DFT results

bare Cu(100) surface, ordered monolayer of the thiol C18H38S (R-SH → RS* + ½ H2, R = octadecyl), 4.51 molecules per square nanometre, with 2 in the computational cell by BEEF-vdW on rev-vdW-DF2 geometries (remark: not checked against measurements; without the metal adatoms that real thiolates bind) -> reaction energy per molecule relative to the uncoated surface and gas-phase molecules (negative = favorable) -2.26 eV
2H-phase MoS₂ (P63/mmc) with 2.08% As-for-S substitution (dopant concentration 7.7×10²⁰ cm⁻³), periodically doped bulk layered solid, neutral dopants, cell held at the pristine r2SCAN+rVV10 size and shape, no spin-orbit interaction by r2SCAN on r2SCAN+rVV10 geometries (remark: the same calculation in HSE06 missed its lab check) -> optical effective mass along c of the undoped host in the rigid-band approximation at the same hole concentration 1.07 m0, optical (conductivity) effective mass of holes normal to the c axis (undoped host, RBA, same carrier density) 0.781 m0